Computed values

Compound; Space group; Case; Method; Mean strain normal to the load axis [%]
trigonal NaLiBe₂Sb₂; P3̄m1; uniaxial [112̄0] strain of +2.4%; GGA-PBEsol; -0.565